{"compound": "D019 Mg₃Cd", "method": "r²SCAN", "lowest intraband plasma frequency over all polarization directions [eV]": 5.65, "ωp (maximum over directions) [eV]": 6.14, "square root of the Fermi-surface average of v_F² [10⁵ m/s]": 9.87, "resistivity–MFP product [10⁻¹⁶ Ω m²]": 14.3, "best-axis resistivity scaling figure of merit ρ0 × λ [10⁻¹⁶ Ω m²]": 13.9, "(ρλ)_max (worst axis) [10⁻¹⁶ Ω m²]": 15.3}